[DD-PBE0 on HSE06 geometries] 4H-SiC (P63mc, No. 186), B_{i}, 4H polytype, charge +2, spin 1/2, about C3v symmetry, nucleus: C with 4 Si at 1.87 to 1.90 Å, 4.49 Å from the atom with the most spin, mean of 3 alike: A_iso(¹³C) = 10.6 MHz, dipolar ¹³C hyperfine coupling constant T (A∥ = a_iso + 2T) = 1.03 MHz, spin density integrated over the atom's Voronoi cell = 0.011 electrons